First-principles data

Q: What does PBEsol0 give for tetragonal barium metaplumbate (space group I4/mcm) (remark: doubtful)?
A: The computed band gap is 1.2 eV.

Q: What does RPBE give for Bi substituting for S (site 4 of 8) in CdZn3S4 (space group P3m1) (12.5% Bi)?
A: The computed gap between filled and empty levels is 0.000 eV.

Q: What does LAK give for CdMgSSe (space group R3m) (remark: doubtful: it includes the strain energy of another functional's geometry)?
A: The formation energy is -1.2 eV per atom.

Q: What does PET-OMat-S (machine-learned potential) give for Ru at the Co position in fluorite-type cobalt disilicide (space group Fm-3m) (on 1 of 8 sublattice sites)?
A: The substitution energy is 0.8 eV.

Q: What does LDA give for the (001) B20-type manganese monogermanide surface (4.7 Å thick layer)?
A: The work function is 4.7 eV.

Task: estimate the PBE result for the (11-20) TiSiC2 surface (space group R3m) (6.4 Å thick layer).
Answer: electron affinity 3.5 eV

Task: estimate the LAK result for Al2Ga2PBi2Sb (space group C2) (remark: doubtful: it includes the strain energy of another functional's geometry).
Answer: energy of mixing from Ga4PBi2Sb and Al4PBi2Sb in the I-42m structure 2.877 meV/atom

Task: estimate the PBE+D3(BJ) result for the (111) pyrite-type magnesium ditelluride surface (8.2 Å thick layer).
Answer: computed band gap 0.0 eV